Simulation summary

interstitial Ge atom in phosphosilicate glass with P/Si ratio 1/8, in the 0 charge state, mean over the most stable site of each cell; DFT-r2SCAN (remark: this method missed its lab check; the glass is a bond-switching model); distance from Ge to its nearest neighbor: 1.82 Å